With DFT (r2SCAN), we obtain for Ag₅Pd₃Al (space group No. 44) an average DOS within approximately ±0.4 eV of the Fermi level of 0.280 states/eV per atom and a ΔE_mix vs. I4/mmm Pd₈Al and I4/mmm Ag₈Al of -74.88 meV per atom. With OFR2, we obtain for a neutral Sc vacancy (next to 1 As, 2 Se and 3 Te) in Sc₆As₂Te₃Se (space group No. 12) (36-atom host supercell) an average DOS within approximately ±0.4 eV of the Fermi level of 0.478 states/eV per atom.